First-principles data

Crystal & Symmetry & Method & Remark & Result \\
\hline
NaAlOSe & Pmc21 & HSE06 & - & calculated direct band gap 4.29 eV; calculated band gap with SOC 4.00 eV \\
Cu3O6Pt & R3, no. 146 & HSE06 & - & calculated direct band gap 0.79 eV \\
AmCl4 & P-1, no. 2 & HSE06 & - & calculated direct band gap 2.75 eV \\
Cd3H12Ir2 & P1, no. 1 & HSE06 & - & calculated direct band gap 4.19 eV; calculated band gap with SOC 3.55 eV; calculated SOC-corrected minimum direct gap 4.15 eV \\
CePr2Rb3S6 & C2/m, no. 12 & r2SCAN+rVV10 & 4f levels left out & calculated direct band gap 0.71 eV \\
Na2IrAgH6 & P-3m1 & HSE06 & - & calculated direct band gap 3.56 eV; calculated band gap with SOC 3.10 eV; calculated SOC-corrected minimum direct gap 3.58 eV \\
CoCrTe2 & P21/c, no. 14 & HSE06 & - & calculated direct band gap 0.40 eV \\
K2TeSe3 & P21/c & HSE06 & - & calculated direct band gap 2.62 eV; calculated band gap with SOC 2.46 eV; calculated SOC-corrected minimum direct gap 2.57 eV \\
AgCuVO4 & Pnma & HSE06 & - & calculated direct band gap 3.01 eV \\
CuInZrSe2S & Cmcm & HSE06 & - & calculated direct band gap 0.79 eV; calculated band gap with SOC 0.78 eV \\
AgCl2Se6 & P-1, no. 2 & HSE06 & - & calculated direct band gap 0.69 eV \\
Cs3Ca2F7 & I4/mmm & HSE06 & - & calculated direct band gap 8.47 eV; calculated band gap with SOC 8.34 eV \\
Cr2Li3Se6Ti & C2/m, no. 12 & HSE06 & - & calculated direct band gap 1.56 eV \\
CuO7Se2V & P21/c, no. 14 & r2SCAN+rVV10 & - & calculated direct band gap 0.50 eV \\
orthorhombic Al2Mo3O12 & - & HSE06 & - & calculated direct band gap 5.34 eV; calculated band gap with SOC 5.29 eV \\
K4NpS5 & I4/m & HSE06 & - & calculated direct band gap 1.53 eV \\